Calculated properties

Compound, Symmetry, System, Theory, Remark, a_iso(¹⁴N) [MHz], ¹⁴N dipolar HFCC A_dip (A∥ = A_iso + 2A_dip) [MHz]
wurtzite AlN, P63mc, "Na on Al's site, charge +1, spin 3/2, about C3v symmetry, nucleus: N with 4 Al at 1.87 to 1.90 Å, 2.85 Å from the atom with the most spin, mean of 6 alike", r2SCAN on HSE06 geometries, in a test radical the isotropic part was over 25% off the all-electron value, 1.37, 0.99